DFT results

## Zr2TiGe2 in P4/mbm, (101) surface, 11.6 Å film
DFT-LDA results
average DOS within approximately ±0.2 eV of the Fermi level: 1.058 states/eV per atom

## In8Bi4SeS3 in C222
r²SCAN+rVV10 results
remark: doubtful: it includes the strain energy of another functional's geometry
formation energy per atom: -0.3 eV/atom

## trigonal Ca$_{2}$PdAu$_{3}$In$_{2}$ in P3m1, V$_{\mathrm{Au}}^{0}$ defect (next to 3 Au, 4 Ca, 3 In and 1 Pd), periodic cell with 32 atoms
WC results
average DOS within approximately ±0.4 eV of the Fermi level: 0.448 states/eV per atom

## orthorhombic Pd$_{5}$CuSn$_{2}$ in Pbam
r²SCAN+SOC results
average DOS within approximately ±0.4 eV of the Fermi level: 0.356 states/eV per atom

## hexagonal La$_{3}$FeAl$_{3}$Si$_{2}$ (10$\bar{1}$0) surface in P$\bar{6}$2m, 6.1 Å thick
r²SCAN results
magnetic moment: 0.3 Bohr magnetons per atom

## orthorhombic Hf$_{2}$N (001) surface in Pnnm, 9.6 Å thick
HSE results
average DOS within approximately ±0.2 eV of the Fermi level: 0.425 states/eV per atom

## ScNb2O6 in P21/c
r²SCAN results
formation energy per atom: -3.1 eV/atom

## monoclinic MgCuSTe in Cc
SevenNet-0 (machine-learned potential) results
remark: doubtful: it relaxed to a cell whose proportions differ from the given one's by over 8%
formation energy per atom: -0.6 eV/atom

## trigonal NaCaYF$_{6}$ in P3, H$_{\mathrm{i}}^{0}$ defect, relative to the pure elements, supercell of 27 atoms
HSE results
remark: doubtful: it includes the strain energy of another functional's geometry
formation energy E$_{f}$: 2.9 eV

## orthorhombic Ag$_{2}$TeSe$_{4}$ in Pbam
HSE results
average DOS within approximately ±0.4 eV of the Fermi level: 0.356 states/eV per atom

## FeGe2 in I4/mcm, Cr substituting for Fe, 1 in 8
HSE results
largest atomic spin magnetic moment: 3.173 Bohr magnetons

## Al2S2Se in C2/m
rVV10 results
lowest optical phonon frequency at Γ (imaginary shown as negative): 47.08 cm^-1